Calculated properties

HfTiAsSb in P3m1, P3m1 order with 25% unlike pairs by HSE12 (remark: doubtful: it includes the strain energy of another functional's geometry) => energy relative to the P63mc ordering -55.02 meV atom⁻¹
SbSeBr in P3m1, No. 156, ordered, space group P3m1, 38% unlike pairs by HSE06+D3(BJ) (remark: doubtful: it includes the strain energy of another functional's geometry) => energy relative to the P63mc ordering 3.904 meV atom⁻¹